First-principles data

tetragonal Ag5InSn (P4/mmm) by r2SCAN → absorption of a small sphere in water (400 to 700 nm) 23 μm²/μm³, absorption of a small sphere in water (700 to 1350 nm) 2.0 μm²/μm³
Ba2ZnScSe5 (Cmc21) by r²SCAN+rVV10 → formation energy -1.75 eV/atom
rhombohedral F6SiZn (R-3) by r2SCAN → elastic constant (C11) 77.9 GPa, elastic constant (C12) -9.7 GPa, elastic constant (C13) 34.4 GPa, elastic constant (C33) 122 GPa, elastic constant (C44) 56.8 GPa, elastic constant (C14) -23.2 GPa
tetragonal Ni2P2U (I4/mmm) by r2SCAN → field gradient Vzz (Ni) 1.74 ×10²¹ V/m², field gradient's asymmetry (Ni) 0.18, quadrupole coupling size (Ni) 6.83 MHz, highest NQR line (Ni) 3.43 MHz, field gradient Vzz (P) 6.62 ×10²¹ V/m², field gradient's asymmetry (P) 0.08
tetragonal B2Rh5ScY2 (P4/mbm) by r2SCAN (remark: metallic, and in good metals electrons carry most of the heat) → bulk over shear modulus 2.08, longitudinal sound speed 5.72 km/s, transverse sound speed 3.10 km/s, mean sound speed 3.45 km/s, Debye temperature 418 K, minimum lattice thermal conductivity 1.1 W/(m K)
monoclinic BeMgS2 (Cm) by r2SCAN → gap slope with pressure -29.0 meV/GPa, computed gap slope with log volume 2.17 eV, computed least direct gap slope with log volume 1.49 eV, hydrostatic bulk modulus 74.8 GPa
tetragonal InPd9Zr2 (I4mm) by r2SCAN → volume 16.0 Å³/atom
rhombohedral LuO2Sc (R-3m) by r2SCAN → field gradient Vzz (Lu) 22.1 ×10²¹ V/m², field gradient's asymmetry (Lu) 0.00, quadrupole coupling size (Lu) 1863 MHz, highest NQR line (Lu) 399 MHz, field gradient Vzz (Sc) -14.0 ×10²¹ V/m², field gradient's asymmetry (Sc) 0.00
tetragonal Al2Pt9Ta (P4/mmm) by r2SCAN → unscreened plasma energy of free electrons 2.92 eV, sunlight absorbed by an opaque piece 42 %, daylight through a 10 nm film 10 %, width of hyperbolic range 0.00 eV, mean interband ε2 from 800 to 2500 nm 27
Rb3Ca2RhO6 (C2/m) by r2SCAN → formation energy -1.86 eV/atom
orthorhombic S4Sc2Zn (Pnma) by r2SCAN → electron mass (along b) 0.83 m_e, electron mass (along a) 1.6 m_e, electron mass (along c) 4.0 m_e
Mg14FeVO16 (P4/mmm) by r²SCAN+U → field gradient Vzz (Fe) 19.1 ×10²¹ V/m², field gradient's asymmetry (Fe) 0.00, field gradient Vzz (V) -1.04 ×10²¹ V/m², field gradient's asymmetry (V) 0.00, quadrupole coupling size (V) 1.31 MHz, highest NQR line (V) 0.280 MHz
monoclinic Br2I4Tl2Zr (C2/m) by r²SCAN+rVV10 shifted to the HSE06 gap → refractive index at long wavelengths 2.34, electronic permittivity 5.47, refractive index at 589 nm 2.54, birefringence at long wavelengths 0.093, birefringence at 589 nm 0.149, onset of direct absorption at 1 per μm 2.80 eV
triclinic Li2La3CmSb2O12 (P1) by r2SCAN → electron density of states mass 0.94 m_e, effective density of conduction states at 300 K 2.3e+19 per cm³, distance to the next conduction band of its spin 0.11 eV, distance to the conduction bottom of the other spin 0.06 eV, hole mass 14 m_e, hole density of states mass 9.9 m_e
hexagonal Ag2Ga2In (P63/mmc) by r2SCAN → computed band gap 0.00 eV
hexagonal CaMoN2 (P63/mmc) by r²SCAN shifted to the HSE06 gap → refractive index at long wavelengths 3.43, electronic permittivity 11.8, refractive index at 589 nm 4.17, birefringence at long wavelengths 0.814, birefringence at 589 nm 1.567, onset of direct absorption at 1 per μm 1.74 eV